DFT results

In$_{3}$Sc$_{4}$N$_{7}$ (space group I4/mmm, no. 139) (at 3 GPa) was studied in mBEEF, where its lowest photon energy hν with α ≥ 10 μm⁻¹ equals 3.035 eV, its reflectance R at λ = 589 nm equals 27.59 %, its n(589 nm) equals 3.200, its extinction coefficient at 589 nm equals 0.191, its n(193 nm) equals 2.345 and its extinction coefficient at 193 nm equals 1.609. MoO3-II (space group P21/m) was studied in MS-B86bl, where its lowest photon energy hν with α ≥ 10 μm⁻¹ equals 3.262 eV, its reflectance R at λ = 589 nm equals 21.31 %, its n(589 nm) equals 2.715, its extinction coefficient at 589 nm equals 0.000, its n(193 nm) equals 1.555 and its extinction coefficient at 193 nm equals 1.150. Measurements on MoO3 (Pnma) find a refractive index of 2.3. RhThAs (space group F-43m, no. 216) was studied in HSE06 hybrid DFT, where its lowest photon energy hν with α ≥ 10 μm⁻¹ equals 1.832 eV, its reflectance R at λ = 589 nm equals 52.83 %, its n(589 nm) equals 5.586, its extinction coefficient at 589 nm equals 1.999, its n(193 nm) equals 1.974 and its extinction coefficient at 193 nm equals 2.785. Mg2Zn5S5Se2 (space group Cm) was studied in r2SCAN meta-GGA, where its lowest photon energy hν with α ≥ 10 μm⁻¹ equals 3.937 eV, its reflectance R at λ = 589 nm equals 17.67 %, its n(589 nm) equals 2.450, its extinction coefficient at 589 nm equals 0.000, its n(193 nm) equals 2.572 and its extinction coefficient at 193 nm equals 2.054. ZnCoSr$_{2}$O$_{2}$S$_{2}$ (space group P3m1, no. 156) was studied in B3PW91, where its lowest photon energy hν with α ≥ 10 μm⁻¹ equals 3.954 eV, its reflectance R at λ = 589 nm equals 11.61 %, its n(589 nm) equals 2.034, its extinction coefficient at 589 nm equals 0.000, its n(193 nm) equals 2.317 and its extinction coefficient at 193 nm equals 0.321. CaWO4 (space group I41/a) was studied in EV93, where its lowest photon energy hν with α ≥ 10 μm⁻¹ equals 4.689 eV, its reflectance R at λ = 589 nm equals 13.33 %, its n(589 nm) equals 2.150, its extinction coefficient at 589 nm equals 0.000, its n(193 nm) equals 1.961 and its extinction coefficient at 193 nm equals 0.710. As measured, it has a refractive index of 1.92 (tetragonal, anisotropic). ZrCaO$_{3}$ (space group Amm2, no. 38) was studied in TASK, where its lowest photon energy hν with α ≥ 10 μm⁻¹ equals 6.053 eV, its reflectance R at λ = 589 nm equals 9.585 %, its n(589 nm) equals 1.897, its extinction coefficient at 589 nm equals 0.000, its n(193 nm) equals 2.627 and its extinction coefficient at 193 nm equals 0.317. In the lab, ZrCaO3 (orthorhombic perovskite, Pnma) shows a refractive index of 2.05 (at 589 nm, least principal value). BaAs$_{3}$ (space group P2$_{1}$/c, no. 14) was studied in r2SCAN meta-GGA, where its lowest photon energy hν with α ≥ 10 μm⁻¹ equals 1.691 eV, its reflectance R at λ = 589 nm equals 40.81 %, its n(589 nm) equals 4.172, its extinction coefficient at 589 nm equals 1.203, its n(193 nm) equals 1.459 and its extinction coefficient at 193 nm equals 2.326. Within HSE12s, SrCa2Te3 (space group P-3m1) is found to have a lowest photon energy hν with α ≥ 10 μm⁻¹ of 3.444 eV, a reflectance R at λ = 589 nm of 18.87 %, a n(589 nm) of 2.536, an extinction coefficient at 589 nm of 0.000, a n(193 nm) of 1.974 and an extinction coefficient at 193 nm of 2.030. Within r2SCAN meta-GGA, ordered AlAs$_{0.875}$Sb$_{0.125}$ (space group R3, no. 146) is found to have a lowest photon energy hν with α ≥ 10 μm⁻¹ of 2.096 eV, a reflectance R at λ = 589 nm of 39.83 %, a n(589 nm) of 4.366, an extinction coefficient at 589 nm of 0.481, a n(193 nm) of 1.424 and an extinction coefficient at 193 nm of 2.693. Within rMS-RPBEl, TaAlPb$_{2}$O$_{6}$ (space group P4/mmm, no. 123) is found to have a lowest photon energy hν with α ≥ 10 μm⁻¹ of 3.444 eV, a reflectance R at λ = 589 nm of 21.57 %, a n(589 nm) of 2.735, an extinction coefficient at 589 nm of 0.003, a n(193 nm) of 2.005 and an extinction coefficient at 193 nm of 2.080. PtN$_{2}$O$_{2}$ (space group R-3m, no. 166) (+2.4% uniaxial strain along [1-100]) was studied in HSE06+D3(BJ), where its lowest photon energy hν with α ≥ 10 μm⁻¹ equals 3.771 eV, its reflectance R at λ = 589 nm equals 14.94 %, its n(589 nm) equals 2.260, its extinction coefficient at 589 nm equals 0.000, its n(193 nm) equals 1.659 and its extinction coefficient at 193 nm equals 1.425. AuCa$_{2}$O$_{2}$I (space group R-3m, no. 166) was studied in HSE06 hybrid DFT, where its lowest photon energy hν with α ≥ 10 μm⁻¹ equals 4.266 eV, its reflectance R at λ = 589 nm equals 12.99 %, its n(589 nm) equals 2.127, its extinction coefficient at 589 nm equals 0.000, its n(193 nm) equals 2.624 and its extinction coefficient at 193 nm equals 1.139. Within HSE06 hybrid DFT, RbFr$_{3}$BrCl$_{3}$ (space group Amm2, no. 38) is found to have a lowest photon energy hν with α ≥ 10 μm⁻¹ of 6.486 eV, a reflectance R at λ = 589 nm of 5.162 %, a n(589 nm) of 1.588, an extinction coefficient at 589 nm of 0.000, a n(193 nm) of 1.889 and an extinction coefficient at 193 nm of 0.143. Within mTASK, Pb5S2SeTe2 (space group I4mm) (remark: doubtful) is found to have a lowest photon energy hν with α ≥ 10 μm⁻¹ of 2.076 eV. Mg$_{2}$SrTe$_{3}$ (space group P-3m1, no. 164) was studied in HSE12s, where its lowest photon energy hν with α ≥ 10 μm⁻¹ equals 3.153 eV, its reflectance R at λ = 589 nm equals 23.71 %, its n(589 nm) equals 2.898, its extinction coefficient at 589 nm equals 0.000, its n(193 nm) equals 1.664 and its extinction coefficient at 193 nm equals 2.430.